Simulation summary

trigonal GaInSe₂ (P3m1), sheet, 2 layers thick
functional: PBE+D3(BJ)
mean electron effective mass: 0.14 electron masses

CoNiGeSi (Pmn21), (010) surface, 5.3 Å film
functional: DFT (PBEsol)
density of states within about 0.2 eV of the Fermi level: 1.033 states/eV per atom

orthorhombic V₅B₂Si (Fmmm), oxygen substitutional on boron, substitution level 1/8
functional: TPSS
density of states within about 0.4 eV of the Fermi level: 0.410 states/eV per atom

Fe2CoPd (P4/mmm)
functional: DFT (PBE)
density of states within about 0.2 eV of the Fermi level: 0.670 states/eV per atom
mean Fermi velocity: 3.405 10⁵ m/s
spin polarisation near the Fermi level: -57.36 %
largest spin moment on one atom: 2.938 μB
shear modulus (Hill average): 71.50 GPa
Young's modulus (Hill average): 188.0 GPa

Na3GdBr6 (R3), neutral Na vacancy (site 2 of 3), 30-atom cell, from the pure elements
functional: DFT (PBE)
formation energy: 4.23 eV

CdI2-type NiO₂, sheet, 1L nanosheet
functional: HSE06 hybrid DFT
computed smallest direct gap: 3.188 eV

tetragonal GaAlN₂ (P4/mmm)
functional: DFT-LDA
remark: doubtful: it includes the strain energy of another functional's geometry
energy of mixing from AlN and GaN in the Fm-3m structure: 36.40 meV/atom

ilmenite-type TiZnO₃, neutral interstitial oxygen, 40-atom supercell, elemental reference states
functional: DFT (PBEsol)
formation energy: 1.68 eV